wurtzite BeSe, missing Se atom by DD-RSH-CAM (remark: further charges may be stable) => transition level above valence band (+2/+1) 2.10 eV, transition level below conduction band (+2/+1) 2.47 eV, transition level above valence band (+1/0) 2.17 eV, transition level below conduction band (+1/0) 2.41 eV, transition level above valence band (0/-2) 3.68 eV, transition level below conduction band (0/-2) 0.90 eV
LaAgW2O8 [C2/m], (11-1) surface, O termination above O, from the bulk band edges by r²SCAN => electron affinity 4.33 eV
Ba4MnGa2S6F4 [Cmce], (001) surface, a half layer of F termination above Ga by r²SCAN => tensile surface stress averaged over directions 0.1 N/m
SrxBa1−xBi2Ta2O9 (x = 0.25) [I4/mmm], randomly mixed alloy by r²SCAN (remark: The cell didn't keep the structure that is given, since the atoms of one kind of site moved 0.51 Å together, so its values are those of a distorted form) => formation energy -2.58 eV/atom
Ba2SrUO6 [R-3], Ba vacancy by r2SCAN with HSE06 band edges (remark: The perfect crystal gains by a distortion that a defect or a carrier set off in another calculation, so it is probably unstable at 0 K, and these numbers are for the undistorted form) => unpaired electrons (charge 0) 0.00, unpaired electrons (charge -1) 1, unpaired electrons (charge -2) 0.00
monoclinic HfO2 [P2_1/c], interstitial F atom paired with substitutional Sr on the Hf site by r²SCAN (remark: Sr_Hf–F_i(0) can rearrange into a lower defect; the host may rearrange around Sr_Hf–F_i(0); Sr_Hf–F_i(-1) can rearrange into a lower defect; the host may rearrange around Sr_Hf–F_i(-1); Sr_Hf–F_i can rearrange into a lower defect) => transition level above valence band (0/-1) 0.10 eV
CuGa(S1−xSex)2 (x = 0.896) [I-42d], randomly mixed alloy by r²SCAN => mean nearest neighbour distances (Cu–S) 2.28 Å, mean nearest neighbour distances (Cu–Se) 2.41 Å, mean nearest neighbour distances (Ga–S) 2.33 Å, mean nearest neighbour distances (Ga–Se) 2.43 Å
topaz-type Al2GeO4F2, substitutional N on the O site, Wyck. 4c, x/a = 0.25, y/b = 0.25, z/c = 0.96 by r2SCAN with HSE06 band edges (remark: further charges may be stable) => transition level above valence band (0/-1) 3.36 eV, transition level below conduction band (0/-1) 3.11 eV